Calculated properties

According to scalar-relativistic ωB97M-V, a two-atom system of uncharged Lu and Hg in free space (classical trajectories on the repulsive branch of the lowest potential curve found, at the stated c.m. energy) (remark: not checked against measurements) has a MTCS at 100 eV of 5.62 Å², a MTCS at 300 eV of 3.67 Å², a MTCS at 1000 eV of 2.19 Å² and a MTCS at 3000 eV of 1.29 Å².